{"compound": "Ca₂AlGa₃B₄O₁₄", "space_group": "R3", "method": "WC", "remark": "doubtful: it includes the strain energy of another functional's geometry", "enthalpy of mixing ΔH_mix from the R3̄c end members CaAl₂B₂O₇ and CaGa₂B₂O₇ [meV atom⁻¹]": -0.339}
{"compound": "CaAlGaB₂O₇", "space_group": "R3c", "method": "BEEF-vdW", "remark": "doubtful: it includes the strain energy of another functional's geometry", "enthalpy of mixing ΔH_mix from the R3̄c end members CaAl₂B₂O₇ and CaGa₂B₂O₇ [meV atom⁻¹]": -1.014}